Crystal & Symmetry & Case & Functional & Remark & Result \\
\hline
low-cristobalite SiO$_{2}$ (101) facet terminated by single silanols at 4.9/nm² & - & N atom (in C4H12NO3Si; bonded to 2 C and Si; accepting an H bond from O) of the adsorbed product of the step O-SiMe2(NMe2)* + O3 → O-SiMe2(NMeCH2-OOOH)* (earlier: SiMe2(NMe2)2 binds at O-H and loses NMe2 as HNMe2), coverage 0.61 per nm² & HSE06 ΔSCF on r2SCAN+rVV10 geometries & not checked against measurements; the product may have lower forms & nitrogen 1s core-level shift (CLS) vs. the N atom with 2 C and one Si as nearest neighbours in the free SiMe2(NMe2)2 molecule 1.14 eV \\
β-Si3N4 & P63/m & vacancy of N next to interstitial H, charge +2, on the N site with 3 Si at 1.73 Å, atom: N with 3 Si at 1.66 to 1.77 Å, 2.8 Å from the defect & r2SCAN ΔSCF & such values missed their lab check & N 1s core-level shift relative to the same site in the perfect crystal 1.72 eV; N 1s core-level binding energy shift relative to the average over N sites in the perfect crystal 1.82 eV; initial-state N 1s binding-energy shift with respect to the corresponding site in the pristine crystal 1.84 eV; final-state contribution to the N 1s core-level shift relative to the same site in the perfect crystal -0.12 eV \\